Simulation summary

1. Si(100)-(2×1) with two H per dimer, one on each dimer atom, reaction Si-H* + Si3H8 → Si-SiH2(SiH3)* + SiH4, 1.18 nm² cell: r²SCAN+rVV10 (remark: this method missed its lab check on barriers) reaction barrier from the adsorbed state 2.22 eV, saddle-point energy relative to the isolated reactants 1.79 eV
2. alpha-cristobalite SiO₂ (101) surface, single silanol coverage 4.9 /nm², reaction O-MoCl4* + BEt3 → O-MoEtCl3* + BEt2Cl (ligand swap with a co-reactant; following O-H* + MoCl5 → O-MoCl4* + HCl; the grafted Mo is bonded to one O of the surface), 1.63 nm² cell: rev-vdW-DF2//r²SCAN+rVV10 (remark: not checked against measurements) energy barrier measured from the adsorbed state 0.64 eV, energy of the transition state above the separated reactants 0.28 eV, Eb,rev referenced to the adsorbed products 0.48 eV, overall kinetic barrier for reaction and desorption (largest cumulative climb between any state and a later one) 0.64 eV